Simulation summary

When the Mg_Si-S_O complex in low quartz (SiO2) (charge +2, C1 symmetry, local vibrational mode: the only one, mainly a stretch of O-S, in a phonon gap) is calculated with RPBE at r2SCAN's lattice (remark: its lab check passed, but had no case like this; may lie within the host's longitudinal optical band), the vibrational frequency in the harmonic approximation is 846 1/cm.
We ran r2SCAN+rVV10 on the band of the symmetric Ge-H stretch of GeH3 bonded to Si (2 modes per cell) at the reacting site after the step Ge2H6(g) → GeH3* + GeH3* (at an adatom and the nearest rest atom (bare Si and bare Si)) on clean Si(111)(2×2) with adatoms (1.5 nm² cell) (remark: the product may have lower forms) and found that its intensity-weighted centroid of the harmonic frequencies is 2118 1/cm, its anharmonic frequency (Morse estimate) is 2040 1/cm and its harmonic frequency of the deuterated isotopologue (D replacing H) is 1501 1/cm.